| Crystal | Symmetry | Method | Mean electron effective mass [electron masses] |
|---|---|---|---|
| AlBe4Ir | F-43m, no. 216 | DFT (LDA) | 0.20 |